At the DFT-LDA level, PtCoNi<sub>2</sub>Ge<sub>4</sub> (Pm) (remark: doubtful: it includes the strain energy of another functional's geometry) shows a ΔH<sub>f</sub> of -0.4 eV/atom.
According to HSE, CsInVCl<sub>6</sub>(11-20) (P312) (13.0 Å thick) (remark: not the ground state) has an ionisation energy of 5.9 eV.
According to r²SCAN, Si<sub>2</sub>Ge<sub>3</sub>C<sub>3</sub> (Cm) has a mean bond length at the Si site for 3-fold coordination of 2.096 Å and a mean bond length at the Ge site for 3-fold coordination of 2.041 Å.
According to HSE, Zn<sub>Pt</sub> in YPtPdIn (F-43m) (1/8 substitution) has an electronic density of states near the Fermi level (within about 0.4 eV) of 0.389 states/eV per atom.
At the HSE level, MgFeF<sub>4</sub>(001) (C2/c) (7.1 Å thick) shows a maximum local spin moment of 3.548 μB.
According to r²SCAN, Zn<sub>Ru</sub> in RuB (P-6m2) (25% Zn substitution) has a unit cell dimension a of 2.909 Å, a unit-cell parameter c of 2.805 Å, a ⟨d<sub>NN</sub>⟩ (dopant site, 6-fold coordination) of 2.251 Å and a relative change in mean atomic volume of 2.348 %.
At the BEEF-vdW level, C<sub>i</sub><sup>×</sup> in Y<sub>8</sub>PSe<sub>4</sub>S<sub>3</sub> (R-3m) (periodic cell with 32 atoms) shows an electronic density of states near the Fermi level (within about 0.4 eV) of 0.379 states/eV per atom.
According to GGA-PBEsol, YZr<sub>5</sub>Ti<sub>6</sub>Ir<sub>6</sub> (P-1) (pair in the far arrangement) (remark: doubtful: the cell, or its vacuum, may be too small for this result) has a defect pairing energy (negative when pairing is favourable) of 0.006 eV.
At the optB86b-vdW level, Se<sub>P</sub> in Rh<sub>4</sub>SiP (R-3m) (1/4 substitution) (remark: doubtful: it includes the strain energy of another functional's geometry) shows a substitutional energy of 1.8 eV.
According to r²SCAN, V<sub>In</sub><sup>×</sup> (12-fold site) in IrIn<sub>3</sub> (Cmcm) (indium-rich, 24 atoms/cell) has a formation enthalpy of 1.2 eV.
According to TASK, the (10-11) surface of hexagonal diamond Si (P63/mmc) (4.4 Å film, hydrogen-capped) has an ionisation energy of 5.2 eV.
At the GGA-PBEsol level, Fe<sub>4</sub>Co<sub>6</sub>NiPd<sub>5</sub> (P-1) (remark: doubtful: the cells may differ in a second way, such as a distortion that only some of them made, so their differences needn't come from the stated change) shows an alloy formation enthalpy from the C2/m parent compounds Fe<sub>2</sub>Co<sub>3</sub>Ni<sub>3</sub> and Fe<sub>2</sub>Co<sub>3</sub>Pd<sub>3</sub> of 12.02 meV atom⁻¹.
According to HSE, O<sub>i</sub><sup>×</sup> in Mg<sub>14</sub>YSc (P4/mmm) (64-atom simulation cell, with respect to the elemental phases) (remark: doubtful: it includes the strain energy of another functional's geometry) has a formation enthalpy of -4.4 eV.
At the GGA-PBEsol level, Nb<sub>8</sub>Mo (I4/mmm) shows a lowest zone-center optical phonon frequency (negative if imaginary) of 118.4 cm-1.
At the HSE03 level, a (010) thin film of Sc<sub>3</sub>Sb<sub>2</sub>Te (thickness ≈ 12 Å, indexed as {110} in the underlying cubic cell, Bi substituted for the outermost Sb) shows an electronic density of states near the Fermi level (within about 0.2 eV) of 0.542 states/eV per atom.
At the LAK level, the (100) surface of AgZn2BO4 (I-42m) (11.8 Å film) shows a conduction band minimum below the vacuum level of 5.6 eV.